Calculated properties

compound, system, method, remark, calculated mean energy of the third-lowest majority-spin impurity band in the gap (above the valence band edge) [eV], calculated bottom of the third-lowest majority-spin impurity band in the gap (above the valence band edge) [eV], calculated top of the third-lowest majority-spin impurity band in the gap (above the valence band edge) [eV], filling of the third-lowest majority-spin impurity band in the gap [%], share on Ta of the third-lowest majority-spin impurity band in the gap [%], share on Ta's neighbors of the third-lowest majority-spin impurity band in the gap [%]
Zn2SnO4 (P4122) with 12.5% Ta substitution for Zn (3.1×10²¹ cm⁻³), "neutral dopants periodically arranged on sites of symmetry 1 with 6-fold oxygen coordination, undoped lattice constants from r2SCAN, SOC omitted", HSE06 on r2SCAN geometries, not checked against measurements, 3.65, 3.53, 3.73, 100, 72, 15